Computed values

Crystal  Symmetry  Case  Method  Remark  Result
SiC  P63mc  N on Si's site at the triple Shockley stacking fault (5,3) on (0001), 4H polytype, Zhdanov numbers counted towards the Si face, charge +1, relative to its cubic site in the bulk on the polar fault's lower-energy side  PBEsol on rescaled r²SCAN geometries (VASP)  not checked against measurements; uncertain by about 0.01 eV from the potential step across the fault  site energy E_site in cubic (ABC) stacking at a distance of 0.9 Å from the central plane of the fault in the anion-face direction 0.190 eV; E_seg (hexagonal stacking, 1.6 Å from the fault midplane toward the cation face) 0.249 eV; site energy E_site in cubic (ABC) stacking at a distance of 3.5 Å from the central plane of the fault in the anion-face direction 0.114 eV
GaAs  F4̄3m, No. 216  Ge replacing Ga at the coherent twin interface with (111) twin plane, polar rotation twin boundary, defect charge +1, with respect to the same defect in the bulk on the lower-energy side  HSE06 on r²SCAN geometries (VASP)  not checked against measurements; uncertain by about 0.005 eV from the potential step across the fault  site energy at 1.2 Å from the fault center toward the anion face (hexagonal stacking) -0.003 eV; segregation energy in a cubic-stacked layer 2.0 Å from the fault centre towards the cation face -0.006 eV